optB88-vdW predicts that MoPtTi (#65) (remark: doubtful: it includes the strain energy of another functional's geometry) has an energy of formation of -0.45 eV per atom.

PET-OMat-S (machine-learned potential) gives W2Zr3N5 (#187) an energy of formation of -1.04 eV per atom.

SevenNet-l3i5 (machine-learned potential) gives InBr2I (P63/mmc) (remark: doubtful: it relaxed to a cell whose proportions differ from the given one's by over 8%) an energy of formation of -0.49 eV per atom.

HSE06 predicts that GaB5N4P2 (#187) (remark: doubtful: it includes the strain energy of another functional's geometry) has an energy of formation of 0.13 eV per atom.

PBEsol predicts that YNiGe2 (Cmcm) has an energy of formation of -0.78 eV per atom.

PET-MAD-S 1.6 (machine-learned potential) predicts that MgZrN2 (#156) has an energy of formation of -1.55 eV per atom.

rSCAN predicts that Pb4SnSTe4 (#139) (remark: doubtful: it includes the strain energy of another functional's geometry) has an energy of formation of -0.43 eV per atom.

PET-OMat-S (machine-learned potential) gives Sr2Rh2Pt (#71) an energy of formation of -0.42 eV per atom.

SevenNet-0 (machine-learned potential) gives GdTaS4 (#15) an energy of formation of -1.35 eV per atom.

r2SCAN gives CrMo2C2 (#166) an energy of formation of -0.04 eV per atom.

N12 gives IrGa4Al (#140) an energy of formation of -0.41 eV per atom.

LAK predicts that Cu2ZnZrSe4 (#121) (remark: doubtful: it includes the strain energy of another functional's geometry) has an energy of formation of -0.80 eV per atom.

PBEsol predicts that ScIr2Ga4 (#166) has an energy of formation of -0.63 eV per atom.

r2SCAN predicts that CaZnAsH (#166) has an energy of formation of -0.81 eV per atom.

PBE+U gives KFe4F13 (#82) an energy of formation of -2.56 eV per atom.

r2SCAN gives YScN2 (#12) an energy of formation of -2.06 eV per atom.

PBEsol gives Mg2Cd3SeSTe3 (#20) an energy of formation of -0.63 eV per atom.

MACE-MPA-0 (machine-learned potential) predicts that Sc2In2AlN5 (#166) (25% unlike-species pairs, R-3m ordering) has an energy of formation of -0.86 eV per atom.

PBEsol gives VSi4C4Sn (#8) an energy of formation of 0.19 eV per atom.

HSE06 predicts that RhPdAs (#189) (remark: doubtful: it includes the strain energy of another functional's geometry) has an energy of formation of -0.70 eV per atom.

HSE06 gives La3Y2ScO9 (#156) an energy of formation of -3.57 eV per atom.

PBEsol predicts that TbPd4Au (#216) has an energy of formation of -0.56 eV per atom.

PET-MAD-S 1.6 (machine-learned potential) predicts that Hg2MgSTe2 (#119) has an energy of formation of -0.48 eV per atom.

PBEsol predicts that C14H18Br2At2N2 (#2) has an energy of formation of -0.15 eV per atom.